Computed values

Within r²SCAN+rVV10, Co3PtTe8 (C2/m) is found to have a reflectance (450 nm) of 49 %, a reflectance (550 nm) of 56 %, a reflectance (633 nm) of 53 % and a reflectance (650 nm) of 53 %.